Computed values

Crystal, Space group, Case, Functional, Remark, Surface energy [J m-2]
Na₂Ir₂O₇ (101), "I4₁md, no. 109", -, r2SCAN, -, 1.01
Ca₂CuAlO₄ (101), "P4/mmm, no. 123", -, r2SCAN, -, 1.11
Be₂InTaN₄ (110), "I4̄2m, no. 121", -, r2SCAN+rVV10, may be polar, 2.27
BiScO₄ (100), "I4₁/a, no. 88", -, r2SCAN, -, 0.55
LiMg₄GaF₁₂ (110), "I4₁md, no. 109", -, r2SCAN, -, 0.84
NaZnSnPS (0001), "R3m, no. 160", -, r2SCAN+rVV10, may be polar, 0.63
K₂NbO₃Cl (110), "I4mm, no. 107", -, r2SCAN, may be polar, 1.60
Mg₂SiO₄ (130), "Cmc2₁, no. 36", -, r2SCAN, -, 0.88
Sr₄LaBiTe₄ (310), "I4/m, no. 87", -, r2SCAN+rVV10, -, 0.46
ScNi₄Sn (110), "F4̄3m, no. 216", spin-unpolarized, r2SCAN, -, 1.77
Li₃Rh₃Pd₂In₂ (011̄2), "R3̄m, no. 166", -, r2SCAN, -, 1.46
LiCdAl₃As₄ (210), "P4̄3m, no. 215", -, r2SCAN, -, 0.90